First-principles data

* cubic PbTiO3 (space group Pm-3m), Pmmm initial structure: GGA-PBE formation energy -2.29 eV/atom; vs experiment: PbTiO3 (P4mm): formation enthalpy -1195 kJ/mol, or -2.4765 eV/atom (298 K)